Calculated properties

Crystal & Space group & System & Functional & Remark & Result \\
\hline
ruthenium monosilicide & Pm$\bar{3}$m, #221 & $\mathrm{Li_{Ru}}$ & r2SCAN & - & Bader charge on Li 0.83 e; atomic magnetic moment of lithium 0 Bohr magnetons; Ω$_{rel}$ -1.0 Å3; minimum Li-Si distance 2.50 Å; minimum Li-Ru distance 2.90 Å \\
wurtzite gallium(III) nitride & P6$_3$mc, #186 & $\mathrm{Li_{Ga}}$-$\mathrm{In_{Ga}}$, charge -2, atom: Li with 4 N at 2.00 to 2.04 Å, part of the defect & r2SCAN & - & ground-state Bader charge of Li 0.83 e \\
titanium monosilicide & Pnma, #62 & Li diffusing interstitially, axes b < c < a & r2SCAN & - & net atomic charge of Li from Bader analysis, lowest-energy state 0.76 e; magnetic moment of Li in the lowest-energy state 0 Bohr magnetons; ground-state relaxation volume 9.7 Å3; d$_{min}$(Li-Ti) in the lowest-energy configuration 2.24 Å; d$_{min}$(Li-Si) in the lowest-energy configuration 2.32 Å \\
an extra Li atom in amorphous TaC & - & relaxed from the largest voids, mean over sites & r2SCAN & a learned potential made the glass & net Bader charge on Li at the saddle point of the lowest-barrier jump 0.82 e; V$_{Bader}$(Li) at the lowest-barrier saddle point 2.8 Å3; magnetic moment of Li at the saddle point of the lowest-barrier hop 0 Bohr magnetons; distance from Li to its nearest atom at the easiest hop's saddle 1.97 Å \\